Computed values

gaseous SiI3OH, 10 Pa in 100 Pa of N2
functional: unimolecular rate theory on CCSD(T)//PBE0-D3(BJ)
remark: the same calculation in ωB97M-V missed its lab check on main-group rates
log10 of the total first-order rate constant for one-step unimolecular decomposition, in s⁻¹, at 100 °C: -18.5
log10 of the total first-order rate constant for one-step unimolecular decomposition, in s⁻¹, at 200 °C: -11.9
log10 of the total first-order rate constant for one-step unimolecular decomposition, in s⁻¹, at 300 °C: -7.5
log10 of the total first-order rate constant for one-step unimolecular decomposition, in s⁻¹, at 400 °C: -4.4
thermal decomposition temperature, defined by k = 0.01 s⁻¹ for total one-step unimolecular decomposition: 510 °C

a-InGaZnO4, In atom (neighbours O at 2.04, 2.09, 2.12 and 2.23 Å; nearest metal Ga at 2.95 Å; 2.37 Å from the defect) at an O vacancy (charge +1; the missing O was bonded to 1 In, 1 Ga and 1 Zn; nearest metals Ga at 1.7 Å, Zn at 2.1 Å, In at 2.4 Å, Zn at 3.0 Å and Ga at 3.5 Å)
functional: DFT (r2SCAN)
remark: not checked against measurements; a learned potential made the glass; this method's Ga and In couplings were 30 to 70% too small in two measured radicals; the isotropic part lacks core polarization; this form is never the stable one in HSE06
a_iso(¹¹⁵In): 185 MHz
¹¹⁵In A-tensor principal value (smallest by absolute value): 169 MHz
second-strongest principal hyperfine coupling to the indium-115 nucleus: 173 MHz
largest-magnitude principal value of the ¹¹⁵In hyperfine tensor: 211 MHz